Calculated properties

* amorphous In-Ga-Zn oxide (In:Ga:Zn = 2:1:3), Zn atom (neighbours O at 1.94, 1.96, 2.01 and 2.10 Å; nearest metal Zn at 2.90 Å; 2.44 Å from the defect) at interstitial H (charge +1; as a hydroxyl; nearest metals Zn at 2.4 Å, Zn at 2.4 Å, In at 2.5 Å, In at 2.6 Å and In at 2.7 Å): r2SCAN meta-GGA (remark: not checked against measurements; a learned potential made the glass; without the cell's charged background, about 0.2 eV higher per unit of positive charge; with the core hole its sign may differ) initial-state Zn 1s core-level binding energy shift relative to the Zn average in the defect-free film 0.33 eV, initial-state zinc 1s core-electron binding energy minus that of the same atom without the defect 0.36 eV
* amorphous gallium zinc oxide with an atomic Ga:Zn ratio of 1:2, Zn atom (neighbours O at 1.92, 2.01 and 2.02 Å; H at 1.74 Å; nearest metal Zn at 2.60 Å; 1.74 Å from the defect) at an O vacancy holding one H (charge -1; as H on metal; the missing O was bonded to 1 Ga and 3 Zn; nearest metals Zn at 1.3 Å, Ga at 1.7 Å, Zn at 2.0 Å, Zn at 2.1 Å and Zn at 3.2 Å): r2SCAN meta-GGA (remark: not checked against measurements; a learned potential made the glass; it may ionize in a larger cell; metals trap two of the electrons, and in HSE06 such forms are almost never as stable as charge +1; without the cell's charged background, about 0.2 eV higher per unit of positive charge; with the core hole its sign may differ) initial-state Zn 1s core-level binding energy shift relative to the Zn average in the defect-free film 0.48 eV, initial-state zinc 1s core-electron binding energy minus that of the same atom without the defect 0.52 eV
* amorphous indium zinc oxide with an atomic In:Zn ratio of 1:5, Zn atom (bonded to 4 O; 2.59 Å from the defect) at interstitial H (charge -1; as H on metal; nearest metals Zn at 1.7 Å, Zn at 1.7 Å, Zn at 2.1 Å, Zn at 2.6 Å and In at 3.1 Å): r2SCAN meta-GGA (remark: not checked against measurements; a learned potential made the glass; usually not the lowest form at this charge; without the cell's charged background, about 0.2 eV higher per unit of positive charge; with the core hole its sign may differ) initial-state Zn 1s core-level binding energy shift relative to the Zn average in the defect-free film -0.34 eV, initial-state zinc 1s core-electron binding energy minus that of the same atom without the defect -0.10 eV
* amorphous indium zinc oxide with an atomic In:Zn ratio of 1:2, Zn atom (bonded to 4 O; 2.91 Å from the defect) at an O vacancy holding one H (charge +1; as H on metal; the missing O was bonded to 2 In and 2 Zn; nearest metals Zn at 1.9 Å, In at 2.3 Å, Zn at 2.6 Å, In at 2.7 Å and Zn at 3.1 Å): r2SCAN meta-GGA (remark: not checked against measurements; a learned potential made the glass; without the cell's charged background, about 0.2 eV higher per unit of positive charge; with the core hole its sign may differ) initial-state Zn 1s core-level binding energy shift relative to the Zn average in the defect-free film 0.05 eV, initial-state zinc 1s core-electron binding energy minus that of the same atom without the defect 0.05 eV